tetragonal NdRuSi3 (I4mm) was studied in r2SCAN, where its field gradient Vzz (Ru) equals -2.36 ×10²¹ V/m², its field gradient's asymmetry (Ru) equals 0.00, its quadrupole coupling size (Ru) equals 26.3 MHz and its highest NQR line (Ru) equals 7.88 MHz.

tetragonal Pd5SnBi (P4/mmm) was studied in r2SCAN, where its field gradient Vzz (Sn) equals -2.76 ×10²¹ V/m², its field gradient's asymmetry (Sn) equals 0.00, its field gradient Vzz (Bi) equals -21.1 ×10²¹ V/m², its field gradient's asymmetry (Bi) equals 0.00, its quadrupole coupling size (Bi) equals 216 MHz and its highest NQR line (Bi) equals 35.9 MHz.